We ran r²SCAN on the vacancy-H pair (V_{O}–H_{i}) in zircon-type ZrSiO4 (charge -2, C1 symmetry) and found that its length of the shortest H–Zr bond at the defect center in a supercell of 96 lattice sites with single-k-point sampling is 1.876 Å and its net spin magnetic moment is 1 μB.